InGaZnO4 in P2/m, W on In's site next to interstitial F, with its cations ordered, on the In site with 6 O neighbours at a mean 2.19 Å, net spin 0 μB at charge +2 and 1 μB at charge +1, in a metastable form at charge +1 | HISS + one-dimensional multiphonon theory with HSE06 coupling (remark: from an extrapolated curve; near or past the s-wave limit, so it only shows fast capture; such values missed their lab check badly, and real capture can be far faster) | electron-capture cross section of the +2 charge state at 300 K, direct multiphonon process: 1.9e-13 cm²
wurtzite GaN in P63mc, no. 186, vacancy-sulfur pair (VGa–SN), overall spin moment 3 μB when the defect charge is +1, 2 μB when it is 0, metastable arrangement when it is 0 | HISS + one-dimensional multiphonon theory with HSE06 coupling (remark: the spin is unsure; such values missed their lab check badly, and real capture can be far faster) | direct MPE hole capture cross section at 300 K (initial charge 0): 6.6e-18 cm²
anatase TiO2 in I41/amd, Sc on Ti's site, net spin 1 μB at charge 0 and 0 μB at charge -1 | HISS + one-dimensional multiphonon theory with HSE06 coupling (remark: the same atoms are lower as another defect; the carrier changes its orbital on the way; other routes probably dominate; such values missed their lab check badly, and real capture can be far faster) | electron-capture cross section of the 0 charge state at 300 K, direct multiphonon process: 3.6e-23 cm²
corundum (Al2O3), aluminum interstitial (Al_{i}), overall spin moment 1 μB when the defect charge is 0, 0 μB when it is -1, metastable arrangement when it is -1 | HISS + one-dimensional multiphonon theory with HSE06 coupling (remark: the carrier changes its orbital on the way; such values missed their lab check badly, and real capture can be far faster) | electron-capture cross section of the 0 charge state at 300 K, direct multiphonon process: 8.5e-15 cm²
fluorite CeO2, substitutional scandium impurity at the cerium site (ScCe), N↑ − N↓ equivalent to 3 μB at q = +2 and 2 μB at q = +1 | DD-r2SCAN + one-dimensional multiphonon theory with HSE06 coupling (remark: the same atoms are lower as another defect; from an extrapolated curve; other routes probably dominate; such values missed their lab check badly, and real capture can be far faster) | electron-capture cross section of the +2 charge state at 300 K, direct multiphonon process: 8.3e-21 cm²
β-Si3N4 in P63/m, no. 176, carbon-carbon pair (CSi–CSi), overall spin moment 1 μB when the defect charge is +1, 0 μB when it is 0, metastable arrangement when it is 0 | DD-r2SCAN + one-dimensional multiphonon theory with HSE06 coupling (remark: the pair isn't bound at some charges; from an extrapolated curve; such values missed their lab check badly, and real capture can be far faster) | direct MPE hole capture cross section at 300 K (initial charge 0): 2.7e-16 cm²
Si-I, carbon-bismuth pair (CSi–BiSi), N↑ − N↓ equivalent to 0 μB at q = +1 and 1 μB at q = 0 | DD-r2SCAN + one-dimensional multiphonon theory with HSE06 coupling (remark: from an extrapolated curve; such values missed their lab check badly, and real capture can be far faster) | electron-capture cross section of the +1 charge state at 300 K, direct multiphonon process: 1.3e-14 cm²
zincblende InP, substitutional silver impurity at the indium site (AgIn), N↑ − N↓ equivalent to 2 μB at q = 0 and 1 μB at q = -1 | DD-r2SCAN + one-dimensional multiphonon theory with HSE06 coupling (remark: from an extrapolated curve; other routes probably dominate; such values missed their lab check badly, and real capture can be far faster) | direct MPE hole capture cross section at 300 K (initial charge -1): 3.2e-16 cm²
rutile SnO2 in P42/mnm, no. 136, substitutional nickel impurity at the tin site (NiSn), N↑ − N↓ equivalent to 1 μB at q = +1 and 0 μB at q = 0 | DD-r2SCAN + one-dimensional multiphonon theory with HSE06 coupling (remark: a lower electronic state was found; near or past the s-wave limit, so it only shows fast capture; such values missed their lab check badly, and real capture can be far faster) | direct MPE hole capture cross section at 300 K (initial charge 0): 6e-14 cm²
4H-SiC, vacancy-boron pair (VSi–BC), hk pair with h on the Si sublattice and k on the C sublattice, net magnetic moment 0 μB when the charge is +3 and 1 μB when it is +2 | r2SCAN + one-dimensional multiphonon theory with HSE06 coupling (remark: it has rearranged away from the named sites; the spin is unsure; may be a broken-symmetry spin state; one charge is never the lowest (negative U); the repulsion is overstated; such values missed their lab check badly, and real capture can be far faster) | direct MPE hole capture cross section at 300 K (initial charge +2): 4e-20 cm²
diamond (C), indium at a substitutional site (InC), N↑ − N↓ equivalent to 1 μB at q = 0 and 0 μB at q = -1 | r2SCAN + one-dimensional multiphonon theory with HSE06 coupling (remark: the carrier changes its orbital on the way; from an extrapolated curve; other routes probably dominate; such values missed their lab check badly, and real capture can be far faster) | direct MPE hole capture cross section at 300 K (initial charge -1): 5.3e-22 cm²
rhombohedral LaAlO3 in R-3c, no. 167, substitutional manganese impurity at the aluminum site (MnAl), N↑ − N↓ equivalent to 4 μB at q = 0 and 5 μB at q = -1 | r2SCAN + one-dimensional multiphonon theory with HSE06 coupling (remark: depends on where the coupling is taken; such values missed their lab check badly, and real capture can be far faster) | electron-capture cross section of the 0 charge state at 300 K, direct multiphonon process: 4e-16 cm²
w-AlN, substitutional vanadium impurity at the aluminum site, N↑ − N↓ equivalent to 2 μB at q = 0 and 3 μB at q = -1 | HSE06 + one-dimensional multiphonon theory (remark: from an extrapolated curve; other routes probably dominate; such values missed their lab check badly, and real capture can be far faster) | electron-capture cross section of the 0 charge state at 300 K, direct multiphonon process: 3.1e-18 cm² | electron-capture cross section of the 0 charge state at 150 K, direct multiphonon process: 4.4e-18 cm² | electron-capture cross section of the 0 charge state at 450 K, direct multiphonon process: 2.5e-18 cm² | electron capture coefficient Cn at 300 K by direct multiphonon capture, initial charge state 0: 6.6e-11 cm³/s | Eσ for electron capture near 300 K, initial charge state q = 0: -0.01 eV
A-La2O3, substitutional carbon impurity at the oxygen site (CO), overall spin moment 0 μB when the defect charge is +6, 1 μB when it is +5, metastable arrangement when it is +5 | HSE06 + one-dimensional multiphonon theory (remark: it has rearranged away from the named sites; one charge is never the lowest (negative U); an unsure charge correction; one vibration describes it poorly; from an extrapolated curve; other routes probably dominate; such values missed their lab check badly, and real capture can be far faster) | electron-capture cross section of the +6 charge state at 300 K, direct multiphonon process: 2.5e-15 cm² | electron-capture cross section of the +6 charge state at 150 K, direct multiphonon process: 2e-15 cm² | electron-capture cross section of the +6 charge state at 450 K, direct multiphonon process: 3.6e-15 cm² | electron capture coefficient Cn at 300 K by direct multiphonon capture, initial charge state +6: 2.9e-08 cm³/s | Eσ for electron capture near 300 K, initial charge state q = +6: 0.02 eV
cubic In2O3, vacancy-fluorine pair (VIn–FO), indium site having 6 oxygen neighbours, mean distance 2.19 Å, excess of spin-up over spin-down worth 2 μB at charge +2 and 1 μB at charge +1 | DD-r2SCAN + one-dimensional multiphonon theory with HSE06 coupling (remark: the same atoms are lower as another defect; other routes probably dominate; such values missed their lab check badly, and real capture can be far faster) | electron-capture cross section of the +2 charge state at 300 K, direct multiphonon process: 2e-17 cm²
monoclinic ZrO2, substitutional arsenic impurity at the oxygen site (AsO), 3-fold Zr-coordinated O site, mean distance 2.09 Å, total magnetic moment 0 μB for q = +1 and 1 μB for q = 0, metastable configuration for q = +1 | HSE06 + one-dimensional multiphonon theory (remark: it has rearranged away from the named sites; one charge is never the lowest (negative U); the carrier changes its orbital on the way; from an extrapolated curve; near or past the s-wave limit, so it only shows fast capture; such values missed their lab check badly, and real capture can be far faster) | electron-capture cross section of the +1 charge state at 300 K, direct multiphonon process: 1.7e-13 cm² | electron-capture cross section of the +1 charge state at 150 K, direct multiphonon process: 3.8e-13 cm² | electron-capture cross section of the +1 charge state at 450 K, direct multiphonon process: 9.7e-14 cm² | electron capture coefficient Cn at 300 K by direct multiphonon capture, initial charge state +1: 1.1e-06 cm³/s | Eσ for electron capture near 300 K, initial charge state q = +1: -0.03 eV
C-type Y2O3, substitutional titanium impurity at the yttrium site (TiY), yttrium site having 6 oxygen neighbours, mean distance 2.28 Å, excess of spin-up over spin-down worth 0 μB at charge +1 and 1 μB at charge 0 | DD-r2SCAN + one-dimensional multiphonon theory with HSE06 coupling (remark: from an extrapolated curve; other routes probably dominate; such values missed their lab check badly, and real capture can be far faster) | electron-capture cross section of the +1 charge state at 300 K, direct multiphonon process: 1.3e-17 cm²
HfZrO4 in Pc, no. 7, hydrogen-aluminum pair (H_{i}–Al_{Zr}), N↑ − N↓ equivalent to 1 μB at q = +1 and 0 μB at q = 0 | HSE06 + one-dimensional multiphonon theory (remark: the same atoms are lower as another defect; the host also self-traps holes; from an extrapolated curve; such values missed their lab check badly, and real capture can be far faster) | direct MPE hole capture cross section at 300 K (initial charge 0): 4.7e-17 cm² | direct MPE hole capture cross section at 150 K (initial charge 0): 4.5e-18 cm² | direct MPE hole capture cross section at 450 K (initial charge 0): 1.4e-16 cm² | hole capture coefficient Cp at 300 K by direct multiphonon capture, initial charge state 0: 3.5e-10 cm³/s | apparent activation energy Eσ for hole capture at charge 0, from the cross-section near 300 K: 0.08 eV
monoclinic HfO2 in P21/c, C on O's site next to Si on Hf's site, on the O site with 4 Hf neighbours at a mean 2.20 Å, net spin 0 μB at charge 0 and 1 μB at charge -1 | r2SCAN + one-dimensional multiphonon theory with HSE06 coupling (remark: it has rearranged away from the named sites; one charge is never the lowest (negative U); a lower electronic state was found; one vibration describes it poorly; the host also self-traps holes; other routes probably dominate; such values missed their lab check badly, and real capture can be far faster) | direct MPE hole capture cross section at 300 K (initial charge -1): 9.9e-16 cm²
low quartz (SiO2), fluorine interstitial (F_{i}), N↑ − N↓ equivalent to 1 μB at q = 0 and 0 μB at q = -1 | DD-r2SCAN + one-dimensional multiphonon theory with HSE06 coupling (remark: from an extrapolated curve; depends on where the coupling is taken; such values missed their lab check badly, and real capture can be far faster) | direct MPE hole capture cross section at 300 K (initial charge -1): 1.6e-19 cm²
monoclinic Ga2O3, hydrogen-iron pair (H_{i}–Fe_{Ga}), 6-fold O-coordinated Ga site, mean distance 2.00 Å, total magnetic moment 5 μB for q = +1 and 4 μB for q = 0, metastable configuration for q = +1 | HSE06 + one-dimensional multiphonon theory (remark: other routes probably dominate; such values missed their lab check badly, and real capture can be far faster) | electron-capture cross section of the +1 charge state at 300 K, direct multiphonon process: 1.4e-16 cm² | electron-capture cross section of the +1 charge state at 150 K, direct multiphonon process: 2.9e-16 cm² | electron-capture cross section of the +1 charge state at 450 K, direct multiphonon process: 9.1e-17 cm² | electron capture coefficient Cn at 300 K by direct multiphonon capture, initial charge state +1: 3.2e-09 cm³/s | Eσ for electron capture near 300 K, initial charge state q = +1: -0.03 eV
cubic CaF2 in Fm-3m, no. 225, fluorine interstitial (F_{i}), N↑ − N↓ equivalent to 0 μB at q = +1 and 1 μB at q = 0 | r2SCAN + one-dimensional multiphonon theory with HSE06 coupling (remark: the spin is unsure; may be a broken-symmetry spin state; one vibration describes it poorly; the carrier changes its orbital on the way; one charge would lose its carrier to a band; such values missed their lab check badly, and real capture can be far faster) | direct MPE hole capture cross section at 300 K (initial charge 0): 2.6e-19 cm²
ZB GaAs, arsenic interstitial (As_{i}), overall spin moment 0 μB when the defect charge is +1, 1 μB when it is 0, metastable arrangement when it is 0 | r2SCAN + one-dimensional multiphonon theory with HSE06 coupling (remark: one vibration describes it poorly; such values missed their lab check badly, and real capture can be far faster) | direct MPE hole capture cross section at 300 K (initial charge 0): 4.7e-17 cm²
diamond-cubic Ge in Fd-3m, no. 227, carbon-arsenic pair (CGe–AsGe), N↑ − N↓ equivalent to 0 μB at q = +1 and 1 μB at q = 0 | HSE06 + one-dimensional multiphonon theory (remark: a lower electronic state was found; the pair isn't bound at some charges; other routes probably dominate; such values missed their lab check badly, and real capture can be far faster) | direct MPE hole capture cross section at 300 K (initial charge 0): 6.9e-20 cm² | direct MPE hole capture cross section at 150 K (initial charge 0): 2.1e-20 cm² | direct MPE hole capture cross section at 450 K (initial charge 0): 8.8e-20 cm² | hole capture coefficient Cp at 300 K by direct multiphonon capture, initial charge state 0: 1.3e-12 cm³/s | apparent activation energy Eσ for hole capture at charge 0, from the cross-section near 300 K: 0.02 eV
tetragonal SrTiO3 in I4/mcm, no. 140, substitutional chromium impurity at the titanium site (CrTi), N↑ − N↓ equivalent to 0 μB at q = +2 and 1 μB at q = +1 | HISS + one-dimensional multiphonon theory with HSE06 coupling (remark: the same atoms are lower as another defect; depends on the cell's size; may include a distortion of the host itself; other routes probably dominate; such values missed their lab check badly, and real capture can be far faster) | direct MPE hole capture cross section at 300 K (initial charge +1): 1.4e-18 cm²
tetragonal HfSiO4 in I41/amd, no. 141, silicon-on-hafnium antisite defect (SiHf), N↑ − N↓ equivalent to 2 μB at q = +2 and 1 μB at q = +1 | HISS + one-dimensional multiphonon theory with HSE06 coupling (remark: the same atoms are lower as another defect; such values missed their lab check badly, and real capture can be far faster) | direct MPE hole capture cross section at 300 K (initial charge +1): 1.8e-20 cm²
rocksalt MgO, substitutional nickel impurity at the magnesium site (NiMg), N↑ − N↓ equivalent to 1 μB at q = +1 and 2 μB at q = 0 | r2SCAN + one-dimensional multiphonon theory with HSE06 coupling (remark: from an extrapolated curve; other routes probably dominate; such values missed their lab check badly, and real capture can be far faster) | direct MPE hole capture cross section at 300 K (initial charge 0): 2.1e-19 cm²
cubic CdTe, substitutional fluorine impurity at the tellurium site (FTe), N↑ − N↓ equivalent to 1 μB at q = 0 and 0 μB at q = -1 | HISS + one-dimensional multiphonon theory with HSE06 coupling (remark: one charge is never the lowest (negative U); it has rearranged away from the named sites; one vibration describes it poorly; from an extrapolated curve; other routes probably dominate; such values missed their lab check badly, and real capture can be far faster) | direct MPE hole capture cross section at 300 K (initial charge -1): 5.1e-18 cm²
B4 ZnO, substitutional chromium impurity at the zinc site (CrZn), N↑ − N↓ equivalent to 2 μB at q = +2 and 3 μB at q = +1 | r2SCAN + one-dimensional multiphonon theory with HSE06 coupling (remark: from an extrapolated curve; other routes probably dominate; such values missed their lab check badly, and real capture can be far faster) | electron-capture cross section of the +2 charge state at 300 K, direct multiphonon process: 1.2e-17 cm²
zincblende ZnS in F-43m, no. 216, hydrogen interstitial (H_{i}), N↑ − N↓ equivalent to 0 μB at q = +1 and 1 μB at q = 0 | DD-r2SCAN + one-dimensional multiphonon theory with HSE06 coupling (remark: a lower electronic state was found; one charge is never the lowest (negative U); one vibration describes it poorly; such values missed their lab check badly, and real capture can be far faster) | direct MPE hole capture cross section at 300 K (initial charge 0): 3.4e-17 cm²